First-principles data

orthorhombic Bi₄NiCoO₈ (space group Pba2)
functional: r²SCAN+U
density: 8.01 g/cm³
energy above competing phases: 27 meV/atom

orthorhombic EuMnB₄ (space group Cmmm)
functional: r²SCAN
density: 6.85 g/cm³
cohesive energy: 5.47 eV/atom
states at Fermi level: 0.241 per eV per atom